Computed values

PtGa15RhSn7O40 [P1, No. 1]
functional: r2SCANh
net magnetic moment μ: 0.00 μ_B/atom